RbCeCoO4 [P2_1/m, No. 11] by r2SCAN+U => m_e* (DOS) 28 m_e, CB effective density of states at 300 K 3.8e+21 cm^-3, energy offset of the next same-spin conduction band 0.02 eV, hole effective mass 12 m_e, m_dh* 12 m_e, valence band effective density of states N_v at 300 K 1.1e+21 cm^-3